DFT results

| Formula | Space group | Theory | Remark | Electron mean free path λ at 300 K (r2SCAN) [nm] |
|---|---|---|---|---|
| Li3Ca4RhN4 | Cmmm | phonons alone in r2SCAN, at 300 K | - | 25.2 |
| antiperovskite Ni3CdC | Pm-3m | phonons alone in r2SCAN, at 300 K | - | 2.9 |
| tetragonal intermetallic SrZn2Al2 | I4/mmm | phonons alone in r2SCAN, at 300 K | - | 12.9 |
| tetragonal Li3PtH3 (lithium platinum hydride) | P4/mmm | phonons alone in r2SCAN, at 300 K | - | 37.8 |
| zirconium thallium carbide MAX phase | - | phonons alone in r2SCAN, at 300 K | - | 14.7 |
| Th2PPo | R-3m | phonons alone in r2SCAN, at 300 K | - | 5.4 |
| hexagonal intermetallic ScZnSn | P63/mmc | phonons alone in r2SCAN, at 300 K | - | 18.4 |
| cubic Y3Se4 (yttrium selenide) | Pm-3m | phonons alone in r2SCAN, at 300 K | - | 9.1 |
| tetragonal RbPdP (rubidium palladium phosphide) | P4/nmm | phonons alone in r2SCAN, at 300 K | relaxed again to a c axis 7% longer than its try's | 4.1 |
| trigonal Ni2Al2Ge (nickel aluminum germanide) | P-3m1 | phonons alone in r2SCAN, at 300 K | - | 18.3 |
| CsCl-type HoZn | - | phonons alone in r2SCAN, at 300 K | - | 2.7 |
| tetragonal La3YSb2 (lanthanum yttrium antimonide) | P-4m2 | phonons alone in r2SCAN, at 300 K | - | 2.0 |
| hexagonal Re3Os4N (rhenium osmium nitride) | P-6m2 | phonons alone in r2SCAN, at 300 K | - | 4.9 |
| rhombohedral NaBa(BH4)2 | R-3m | phonons alone in r2SCAN, at 300 K | - | 2.5 |
| tetragonal ScCo2B2 (scandium cobalt boride) | I4/mmm | phonons alone in r2SCAN, at 300 K | - | 9.1 |
| tetragonal BiThTe (bismuth thorium telluride) | P4/nmm | phonons alone in r2SCAN, at 300 K | - | 8.9 |
| NbAs | P-6m2 | phonons alone in r2SCAN, at 300 K | - | 21.6 |
| Nb2BAs | P63/mmc | phonons alone in r2SCAN, at 300 K | - | 8.7 |
| tetragonal LaNiGe2Si | I4mm | phonons alone in r2SCAN, at 300 K | - | 14.6 |
| cubic intermetallic Ni2ZnAl | Fm-3m | phonons alone in r2SCAN, at 300 K | - | 14.8 |
| YGa2 | P6/mmm | phonons alone in r2SCAN, at 300 K | - | 6.1 |
| tetragonal intermetallic LiOsAl2 | P4/mmm | phonons alone in r2SCAN, at 300 K | - | 12.5 |
| potarite (PdHg) | - | phonons alone in r2SCAN, at 300 K | - | 30.4 |
| Zr3SiC2 | P63/mmc | phonons alone in r2SCAN, at 300 K | - | 5.7 |